DFT (r2SCAN) run on CaZrCu2 in P4/mmm, No. 123, using the CaZrIr2 cell parameters finished: calculated band gap = 0.0 eV